At the PBEsol on HSE06 geometries level, a tellurium-vacancy complex (TeSi–VSi) in c-Si (charge -1, spin 1/2, about Cs symmetry, nucleus: Te with 3 Si at 2.62 to 2.64 Å, part of the defect, 3.32 Å from the atom with the most spin) (remark: the isotropic part lacks core polarization; in a test radical the isotropic part was over 25% off the all-electron value) shows an isotropic ¹²⁵Te hyperfine coupling a of 67.2 MHz and an axial ¹²⁵Te hyperfine coupling b (A∥ = a + 2b) of 2.70 MHz.